Calculated properties

Formula & Symmetry & Method & ΔHf [eV per atom] & expt. \\
\hline
monoclinic Cu2SnTe3 & Cc & r2SCAN+rVV10 & -0.1 & Cu2SnTe3 (phase not stated): formation enthalpy = -118.7 kJ/mol (298 K, EMF) \\
tetragonal UNiGa5 & P4/mmm & r²SCAN & -0.4 & - \\
La4YMg & P4/mmm & r²SCAN & 0.0 & - \\
rhombohedral Na4Tl3CoO8 & R-3m & r²SCAN & -1.2 & - \\
Fr3UBr6 & P21/c & r2SCAN+U & -1.9 & - \\
monoclinic Na2Pr4O2Cl9 & P21/m & r²SCAN & -2.7 & - \\
hexagonal NbMnB & P-62m & r²SCAN & -0.5 & - \\
Ca2La2Y3 & Cmmm & r²SCAN & 0.1 & - \\